Calculated properties

According to SevenNet-0 (machine-learned potential), tetragonal RuCoPtIr intermetallic [P4mm, tetragonal] has an E$_f$ of 0.07 eV/atom.
At the LDA level, Zn6PAs3 [R-3m] shows an E$_f$ of 0.06 eV/atom.
According to GGA-PBE, trigonal GaYBi$_2$ intermetallic [P3m1, trigonal] has an E$_f$ of -0.09 eV/atom.
At the GGA-PBE level, trigonal ZrWSe$_2$Te$_2$ [P3m1, trigonal] (remark: doubtful: it includes the strain energy of another functional's geometry) shows an E$_f$ of -0.51 eV/atom.
According to r2SCAN+rVV10, rhombohedral lead tin sulfide PbSnS$_3$ [R3m, rhombohedral] has an E$_f$ of -0.54 eV/atom.
According to PBE+D3(BJ), monoclinic ZrPtP$_2$Cl$_2$ [Pm, monoclinic] has an E$_f$ of -0.88 eV/atom.
According to vdW-DF-cx, tetragonal In$_2$CH$_2$ [I-4m2, tetragonal] has an E$_f$ of 0.74 eV/atom.
According to PBE+U, monoclinic thallium manganese iron oxide Tl$_4$MnFe$_3$O$_8$ [C2/m, monoclinic] has an E$_f$ of -1.34 eV/atom.
According to rSCAN, monoclinic TaNbBi$_2$ intermetallic [Cm, monoclinic] (remark: doubtful: it includes the strain energy of another functional's geometry) has an E$_f$ of 0.38 eV/atom.
At the GGA-PBEsol level, MgCdZn2O4 [Pm] shows an E$_f$ of -1.66 eV/atom.
According to MACE-MPA-0 (machine-learned potential), orthorhombic lead scandium niobate [Amm2, orthorhombic] has an E$_f$ of -2.41 eV/atom.
At the PW91 level, orthorhombic yttrium scandium indium nitride YSc$_2$InN$_4$ [Cccm, orthorhombic] (remark: doubtful: it includes the strain energy of another functional's geometry) shows an E$_f$ of -1.55 eV/atom.
According to WC, zeta′-Au$_5$Sn (remark: doubtful: it includes the strain energy of another functional's geometry) has an E$_f$ of -0.06 eV/atom. Experiment gives it a formation enthalpy of -34.8 kJ/mol (ζ′, hcp).
At the GGA-PBEsol level, orthorhombic InB$_2$Sb$_2$As [Imm2, orthorhombic] shows an E$_f$ of 0.27 eV/atom.
At the PET-MAD-S 1.6 (machine-learned potential) level, orthorhombic copper aluminum hydride CuAlH$_4$ [Cmmm, orthorhombic] (remark: doubtful: it includes the strain energy of another functional's geometry) shows an E$_f$ of 0.13 eV/atom.
At the GGA-PBE level, rhombohedral lead tin sulfide PbSnS$_2$ [R3m, rhombohedral] (remark: doubtful: it includes the strain energy of another functional's geometry) shows an E$_f$ of -0.32 eV/atom.
According to PET-OMat-S (machine-learned potential), orthorhombic InGa$_3$Sb$_2$As$_2$ [Amm2, orthorhombic] has an E$_f$ of -0.18 eV/atom.
At the r2SCAN+rVV10 level, rhombohedral PbAs$_2$S$_2$Te$_2$ [R3m, rhombohedral] (remark: doubtful: it includes the strain energy of another functional's geometry) shows an E$_f$ of 0.01 eV/atom.
According to GGA-PBE, rhombohedral chromium iron oxide CrFeO$_3$ [R32, rhombohedral] has an E$_f$ of -1.58 eV/atom.
At the GGA-PBEsol level, chalcopyrite AGS shows an E$_f$ of -0.52 eV/atom. In the lab, AgGaS2 (I-42d) shows a formation enthalpy of -302.8 kJ/mol (298 K, EMF).
At the r²SCAN level, GaAlSb2 [R3m] shows an E$_f$ of -0.25 eV/atom.
At the LAK level, high-pressure clinoenstatite (magnesium metasilicate) (remark: doubtful: it includes the strain energy of another functional's geometry) shows an E$_f$ of -3.11 eV/atom. In the lab, MgSiO3 (α1) shows a formation enthalpy of -1548.9 kJ/mol (298 K).
According to r2SCAN+SOC, monoclinic yttrium scandium nitride YSc$_2$N$_3$ [P2$_1$/m, monoclinic] has an E$_f$ of -2.07 eV/atom.
At the GGA-PBEsol level, the yttrium lutetium aluminum oxide YLuAl2O6 [#14] shows an E$_f$ of -3.18 eV/atom.